Simulation summary

Task: estimate the HSE06 on r2SCAN geometries result for an H atom (neighbours Zn at 1.62 Å (which has 3 O), Zn at 1.71 Å (3 O); nearest O at 2.56 and 2.58 Å) at an O vacancy holding two H (charge 0; as two H on metals; the missing O was bonded to 1 In and 3 Zn; nearest metals Zn at 1.9 Å, Zn at 2.1 Å, Zn at 2.3 Å, In at 2.6 Å and Zn at 3.1 Å) in amorphous oxide with a metal composition of In:Ga:Zn = 1:1:4 (remark: such values missed their lab check, which had only other elements; a learned potential made the glass).
Answer: ²H C_Q 0.058 MHz and asymmetry ηQ of the quadrupole coupling tensor 0.64

Q: What does HSE06 ΔSCF on r2SCAN+rVV10 geometries give for a Sn atom (in C8H25N4Sn; bonded to 4 N, and to O of the surface) of reacted Sn(NMe2)4 (turned into C8H25N4Sn (with H from the slab, on Ga and O)) on a-InGaZnO4 functionalized with OH at 6.9 groups/nm² (surface concentration Γ = 0.86 nm⁻²) (remark: its lab check passed, but had no case like this; one small patch, and a learned potential made the glass; the surface is metastable, as it has a lower form; its calibration, in a metal, may not carry over; other products may be lower)?
A: The Sn 3d5/2 core-level binding energy (CLBE, from the surface's pre-adsorption vacuum level, aligned to one measured peak) is 492.13 eV.

Q: What does transition-state theory with Eckart tunneling on ωB97M-V//ωB97X-D3(BJ) give for the gas-phase oxidative addition Ir(acac)(cod) + H2O → IrH(acac)(cod)(OH) (acac: acetylacetonate, cod: 1,5-cyclooctadiene) (remark: this method missed its lab check on rates; may be far slower at low pressure)?
A: The log10(k∞/k_coll) at 100 °C is -23.8, the log10(k∞/k_coll) at 200 °C is -19.7, the log10(k∞/k_coll) at 300 °C is -17.1 and the log10(k∞/k_coll) at 400 °C is -15.2.

Task: estimate the DD-PBE0 on r2SCAN+rVV10 geometries result for LaAlO3 crystallized in a perovskite lattice ((110) film, -2% epitaxial strain, Imma phase) (remark: not checked against measurements).
Answer: calculated energy band gap 5.40 eV

Q: What does r²SCAN give for Bi on In's site in bixbyite In2O3 (Ia-3) (in its lowest form at each charge) (remark: the supercell may bias an open shell's anisotropy; not checked against measurements)?
A: The lowest diagonal component of the elastic dipole tensor in its principal axes, for charge state +1 and a Fermi level at the valence band edge (positive if it swells the crystal) is 6.7 eV, the intermediate principal value of the elastic dipole tensor (positive = expansive) for charge state +1, Fermi level at the VBM is 7.3 eV and the P1 in the +1 charge state for EF = Ev (elastic dipole principal values ordered P1 ≥ P2 ≥ P3, positive for dilatation of the crystal) is 7.6 eV.

Q: What does r2SCAN+rVV10 give for single Pd atom on freestanding graphene containing a C monovacancy at 6% biaxial tension (remark: not checked against measurements; leaving the opening costs more)?
A: The barrier to cross the sheet from its landing position is 1.17 eV.

Task: estimate the GGA-PBEsol result for wurtzite GaN with Zn on 16.7% of the cation sites and Ti on 16.7% of the cation sites (stress-free, one quasi-random Ga32Zn8Ti8N48 cell, single domain) (remark: the same calculation in r2SCAN+rVV10 missed its lab check).
Answer: piezoelectric charge coefficient (d33) 4.8 pm/V, piezoelectric charge coefficient (d31) -2.2 pm/V, piezoelectric charge coefficient (d15) -2.9 pm/V and clamped-film piezoelectric coefficient d33,f along c 3.17 pm/V

Q: What does r2SCAN on r2SCAN+rVV10 geometries give for a C atom (in C2H3O2; bonded to 2 O and C, and to La of the surface) of reacted acetic acid (split into C2H3O2 (on La) and H (on O)) on pristine (0001) facet of hexagonal-phase La2O3 (surface concentration Γ = 0.83 nm⁻²) (remark: other products may be lower)?
A: The ground-state Bader charge of C is 1.64 e.

Task: estimate the B2GP-PLYP-D3(BJ)//ωB97X-D3(BJ) result for gaseous SiCl2(NMe3) (name: dichloro(trimethylamine)silicon) (remark: not checked against measurements).
Answer: first vertical ionization energy 8.05 eV, adiabatic IP 7.22 eV, EA_ad (anion is a loosely bound fragment complex) 0.13 eV and anion VDE (anion is a weakly bound complex of fragments) 2.98 eV

Q: What does HSE06 ΔSCF on r2SCAN geometries give for Sn_Al in corundum (alumina) (charge +1, atom: O with 3 Al at 1.85 to 2.02 Å and 1 Sn at 1.97 Å, 2.0 Å from the defect) (remark: such values missed their lab check)?
A: The O 1s core-level shift relative to the perfect crystal is 0.88 eV.

Q: What does rev-vdW-DF2 give for the band of the bend of CH bonded to two C and Ru (mixed with the skeletal bend at CH bonded to two C and Ru; the 6th highest in wavenumber of 6 such; 5 modes per cell) at the reacting site after the step Si-H* + RuCp2 → Si-Ru(C5H5)* + CpH on Si(100)-(2×1):H with one H bonded to each Si of every dimer (A_cell = 1.2 nm²) (remark: the product may have lower forms)?
A: The harmonic freq. (intensity-weighted avg.) is 801 cm^-1.

Task: estimate the r2SCAN ΔSCF result for an In atom (with a share of the trapped electrons; neighbours O at 2.07, 2.18, 2.22, 2.31 and 2.48 Å; nearest metal In at 2.87 Å; 4.16 Å from the defect) at interstitial H (charge -1; as a hydroxyl; nearest metals Zn at 2.5 Å, Ga at 2.5 Å, In at 2.7 Å, In at 2.8 Å and Ga at 3.0 Å) in amorphous oxide with a metal composition of In:Ga:Zn = 3:2:1 (remark: not checked against measurements; a learned potential made the glass; metals trap two of the electrons, and in HSE06 such forms are almost never as stable as charge +1; without the cell's charged background, about 0.2 eV higher per unit of positive charge).
Answer: In 3d core-level binding energy shift relative to the In average in the defect-free film -0.16 eV